* indium aluminum antimonide In2AlSb3 (space group Imm2, orthorhombic): PBEsol (remark: without LO-TO splitting) highest optical phonon frequency at Γ 300 cm-1
* GaAl2P2As (space group I-4m2, tetragonal): LDA (remark: without LO-TO splitting) highest optical phonon frequency at Γ 444 cm-1
* alpha-NiS (space group P63/mmc): PBEsol (remark: doubtful) mean Fermi velocity ⟨vF⟩ 3.632 10⁵ m/s
* antifluorite Li2S, -1% strain applied along the [111] axis: PBE calculated minimum direct band gap 4.242 eV
* B2NP (space group P-4m2, tetragonal): LDA B0 242 GPa
* anti-CdCl2-type Cs2O: PBEsol stiffness matrix element C13 2.21 GPa, stiffness matrix element C33 5.13 GPa, stiffness matrix element C44 1.04 GPa, polycrystalline Poisson's ratio ν (Hill average) 0.280
* Hf-Cu-Al compound Hf2CuAl (space group Fm-3m, cubic): PBE (remark: doubtful) mean density of states in a window of roughly ±0.2 eV centred on EF 0.390 states/eV per atom
* BN (space group F-43m): PET-OMat-S (machine-learned potential) mean κ_lat (T = 300 K) 731.2 W m⁻¹ K⁻¹, mean phonon thermal conductivity κph at 300 K, excluding phonon-isotope scattering 1512 W m⁻¹ K⁻¹; vs experimental value: thermal conductivity = 6 W/(cm K) (cubic, polycrystal)
* Ir-Cu compound IrCu (space group P-6m2, hexagonal): PBEsol heat of formation 0.15 eV per atom
* 1T-LiTiS2 (space group P-3m1), -0.8% biaxial strain in the (11-20) plane: r2SCAN mean density of states in a window of roughly ±0.2 eV centred on EF 0.530 states/eV per atom, mean Fermi velocity ⟨vF⟩ 3.608 10⁵ m/s, isotropically averaged Drude plasma energy 3.762 eV, product of resistivity and electron mean free path, averaged over directions 14.65 10⁻¹⁶ Ω m², strain energy Es 0.989 meV per atom, ⟨σ∥⟩ (tension positive) -1.286 GPa
* AuIn2 (space group Fm-3m), -1% biaxial strain in the (001) plane: CHGNet 0.3.0 (machine-learned potential) strain energy Es 0.444 meV per atom, ⟨σ∥⟩ (tension positive) -0.235 GPa
* NaCl-type BaS, (001) plane strained biaxially by +2%: PBE directional harmonic mean hole mass ⟨1/mh*⟩⁻¹ 0.595 mₑ, strain energy Es 7.839 meV per atom, ⟨σ∥⟩ (tension positive) 1.744 GPa
* YScIn2N4 (space group I-4m2): r2SCAN (remark: doubtful) directional harmonic mean hole mass ⟨1/mh*⟩⁻¹ 0.818 mₑ
* Sr-Bi compound SrBi3 (space group Pm-3m, cubic): LDA B0 52 GPa
* ScAlN2 (space group P-4m2): GW (G0W0 from PBEsol) calculated energy band gap 3.20 eV
* indium gallium nitride InGaN2 (space group R3m, rhombohedral), -1.5% strain applied along the [0001] axis: PBEsol a 3.360 Å, c 16.28 Å, theoretical density 6.654 g/cm³, average nearest-neighbour interatomic distance 1.985 Å, minimum first-shell distance around Ga 1.911 Å, maximum first-shell Ga–neighbour separation r_max 2.022 Å